Al₂Ag₂STeSe₂ [#5] was studied in DD-r²SCANH, where its computed VBM–CBM gap equals 2.7 eV.

Within HSE06, VNbCl₆ [#139] (remark: not the ground state) is found to have an atomic volume of 29 Å³ per atom.

Mg₂CaAsP [#156] (1:1 superlattice) was studied in PBEsol+D3(BJ) (remark: doubtful: it includes the strain energy of another functional's geometry), where its enthalpy of formation equals -1.0 eV atom⁻¹.

Within HSE06, Ta2NbIr [P4/mmm] (remark: without LO-TO splitting) is found to have a highest Γ-point phonon frequency of 249 1/cm.

Within HSE06, Cd5ZnS4Se2 [P3m1] is found to have a computed VBM–CBM gap of 1.7 eV.

Cd₄Zn₂SeTe₅ [#156] was studied in r²SCAN+rVV10+SOC (remark: doubtful: it includes the strain energy of another functional's geometry), where its enthalpy of formation equals -0.5 eV atom⁻¹.

Within GGA-PBEsol, AlGa₃P₂Sb₂ [#25] (remark: without LO-TO splitting) is found to have a highest Γ-point phonon frequency of 391 1/cm.

Within LDA, PbSn₂Si [#187] (in the Sn₂GeSi lattice) is found to have a near-Fermi-level density of states (DOS, window half-width ≈ 0.2 eV) of 0.149 states/eV per atom.